Simulation summary

Formula & Space group & System & Functional & Remark & Result \\
\hline
beta-Si₃N₄ & P6₃/m, hexagonal & C_Si-Hf_Si pair, charge -1, spin 1/2, about Cs symmetry, nucleus: C with 3 N at 1.38 to 1.46 Å, part of the defect and with the most spin & DFT-HSE06 & - & principal ¹³C hyperfine coupling constant of smallest magnitude 65.8 MHz; intermediate-magnitude principal value of the ¹³C hyperfine tensor 67.3 MHz; largest-magnitude principal component of the carbon-13 HFC tensor 289 MHz; core-polarization contribution to the ¹³C isotropic hyperfine coupling constant -89.1 MHz \\
gaseous Mo(NtBu) & - & name: (tert-butylimido)molybdenum & G0W0@ωB97X-D3(BJ)//ωB97X-D3(BJ) & not checked against measurements; a ground state's spin is unsure & ionisation energy of occupied level 7, counted from the highest, degenerate levels grouped 13.3 eV; ionisation energy of occupied level 8, counted from the highest, degenerate levels grouped 14.1 eV; ionisation energy of occupied level 9, counted from the highest, degenerate levels grouped 15.4 eV; ionisation energy of occupied level 10, counted from the highest, degenerate levels grouped 15.7 eV; ionisation energy of occupied level 11, counted from the highest, degenerate levels grouped 17.9 eV; ionisation energy of occupied level 12, counted from the highest, degenerate levels grouped 22.5 eV \\